{"compound": "TiVO3", "space_group": "P1", "system": "Zr substituting for Ti (site 3 of 4), 1 in 8", "method": "GGA-PBEsol", "remark": "not the ground state; doubtful", "density of states within about 0.4 eV of the Fermi level [states/eV per atom]": 0.499, "spin polarisation near the Fermi level [%]": 14.62, "net spin moment of the cell [μB]": 8.543, "largest spin moment on one atom [μB]": 1.324}